First-principles data

[RPBE at r²SCAN's lattice] ordered Hf₀.₅Zr₀.₅O₂ [Pc], complex of carbon substituting for oxygen and hydrogen in an interstitial position, polar orthorhombic phase, Hf and Zr in alternate (001) planes, charge -3, at a 4-fold site of O, C1 symmetry, local vibrational mode: the highest of 4 (remark: the structure may be metastable in r2SCAN): wave number within the harmonic approximation = 1502 cm^-1
[RPBE at r²SCAN's lattice] low quartz (SiO₂), complex of carbon substituting for silicon and lithium in an interstitial position, charge -1, C1 symmetry, local vibrational mode: the 2nd highest of 3, an asymmetric O-C-O stretch, in a phonon gap (remark: its lab check passed, but had no case like this): wave number within the harmonic approximation = 975 cm^-1
[RPBE at r²SCAN's lattice] m-HfO₂, complex of titanium substituting for hafnium and nitrogen in an interstitial position, charge -1, at a 3-fold site of O, C1 symmetry, local vibrational mode: the only one, mainly a stretch of O-N (remark: its lab check passed, but had no case like this; the structure may be metastable in r2SCAN): wave number within the harmonic approximation = 912 cm^-1
[GGA-PBEsol] amorphous Si3N4 with 4.3 F and 4.3 NH per nm², band of the Si-F stretch of F bonded to Si (the lower in wavenumber of 2 such; 4 modes per cell), 1.2 nm² cell (remark: such values missed their lab check in r2SCAN+rVV10; one small patch, and a learned potential made the glass; less sure, as it couples to atoms that were held): intensity-weighted band center in the harmonic approximation = 846 cm^-1
[RPBE at r²SCAN's lattice] diamond cubic Si [Fd-3m], Au on Si's site next to interstitial H, charge 0, Cs symmetry, local vibrational mode: the highest of 2, mainly a stretch of Au-H (remark: the ground state's spin is unsure): harmonic wavenumber for a supercell of 64 lattice sites with single-k-point sampling = 1481 cm^-1
[ωB97X-D3(BJ)] gaseous AsI2, name: arsenic diiodide: harmonic vibrational frequency of mode 1 of 3 (ascending order) = 82 cm^-1, harmonic vibrational frequency of mode 2 of 3 (ascending order) = 268 cm^-1, harmonic vibrational frequency of mode 3 of 3 (ascending order) = 270 cm^-1
[RPBE at r²SCAN's lattice] bixbyite In₂O₃, complex of nitrogen substituting for oxygen and a vacancy on the indium sublattice, charge +2, C1 symmetry, local vibrational mode: the 3rd highest of 3 found about its light atoms (remark: its lab check passed, but had no case like this; the defect has a further local mode, which wasn't calculated): wave number within the harmonic approximation = 791 cm^-1
[PBEsol at r²SCAN's lattice] 4H-SiC [P63mc], As on Si's site next to Mg on Si's site, 4H polytype, charge +1, Cs symmetry, local vibrational mode: the 3rd highest of 4, mostly of atoms other than the defect's Mg, in a phonon gap (remark: its lab check passed, but had no case like this): wave number within the harmonic approximation = 650 cm^-1
[GGA-PBEsol] (2×1)-reconstructed Ge(100) surface with each dimer capped by one OH and one H and all OH on the same side of the row, band of the N-C stretch of CH3 bonded to N (mixed with the C-C stretch of CH3 bonded to C; skeletal bend at Hf bonded to three N and O; the lower in wavenumber of 2 such; one mode per cell) at the reacting site after the step O-H* + Hf(NEtMe)4 → O-Hf(NEtMe)3* + HNEtMe, 1.3 nm² cell (remark: the product may have lower forms): wave number (harmonic) = 1018 cm^-1
[PBEsol at r²SCAN's lattice] InGaZnO4 [P2/m], N on O's site next to Si on Ga's site, Ga and Zn ordered in rows, charge 0, C1 symmetry, local vibrational mode: the 3rd highest of 4, mainly a stretch of O-Si (remark: its lab check passed, but had no case like this): wave number within the harmonic approximation = 762 cm^-1
[r²SCAN] wurtzite GaN [P63mc], In on Ga's site next to interstitial H, charge -1, Cs symmetry, local vibrational mode: the 3rd highest of 3: wave number within the harmonic approximation = 1202 cm^-1, harmonic wavenumber for a supercell of 72 lattice sites with single-k-point sampling = 1205 cm^-1, harmonic LVM frequency ω after D-for-H substitution at the defect = 889 cm^-1
[HSE06 at r²SCAN's lattice] zinc-blende SiGe [F-43m], interstitial H next to interstitial O, an ordered alloy, charge -1, Cs symmetry, local vibrational mode: the highest of 8, mainly a stretch of Si-H (remark: rough, as the stretch pulls hard on its neighbours): harmonic wavenumber for a supercell of 64 lattice sites with single-k-point sampling = 1530 cm^-1